crystal & space group & system & functional & remark & result \\
\hline
amorphous phase of As$_2$Se$_3$ & - & one N2 molecule, transition state with closest guest–host pair N···As at 2.99 Å, in one cell's bottleneck centred 2.19 Å from the nearest atom of the glass without the guest & r²SCAN+rVV10 & a learned potential made the glass; what the saddle joins is unconfirmed; the barrier is only a lower bound for its path & guest harm. vib. freq. (highest, glass fixed) 2450 cm⁻¹; 2nd highest guest harmonic frequency in the frozen-host approximation 190 cm⁻¹; rigid-host harmonic frequency ω of guest mode 3 (in descending order of frequency) 160 cm⁻¹; guest harm. vib. freq. (4th highest, glass fixed) 140 cm⁻¹; guest harm. vib. freq. (5th highest, glass fixed) 120 cm⁻¹ \\
C_N near the Si$_3$N$_4$/GaN heterointerface on the polar faces & - & interface 1 (Si$_3$N$_4$ on Ga-polar GaN(0001)), 1.4 Å into the GaN & TASK & one site in one model; shallow levels aren't counted & q(E$_F$ = E$_{VBM}$), GaN 1 e; stable charge state at the CBM of GaN -1 e \\
HfO$_2$(001) (monoclinic, aminated, 3.8 bridging NH$_2$ + 3.8 bridging OH per nm²) & - & F atom (bonded to B; accepting an H bond from N, accepting an H bond from O) of intact adsorbed BF3, 0.95 nm⁻² coverage & r²SCAN on r²SCAN+rVV10 geometries & the surface is metastable, as it has a lower form & net Bader charge of the fluorine atom in the ground state -0.84 e; final-state Bader charge of F, including the core-hole charge -0.03 e; adsorbate's uptake of Bader electrons in response to core ionisation (overstates the charge transfer) 0.15 \\
Ru & P63/mmc & B-O pair (interstitial B and interstitial O), 96-site supercell & r²SCAN & not checked against measurements; may not be converged with the cell's size & E$_b$ of the most stable configuration found (E$_b$ > 0 for attraction) 0.048 eV \\